When the 6-cation-layer rutile (P42/mnm) GeO₂(110) slab in vacuum (2×1 cell, bare, doped with 1 Hf for Ge per 36 Å² cell, dopants in the second cation layer) is calculated with LDA on r2SCAN+rVV10 geometries (remark: the same calculation in r2SCAN+rVV10 missed its lab check), the segregation energy from the film's middle (negative if favorable) is -0.160 eV per Hf.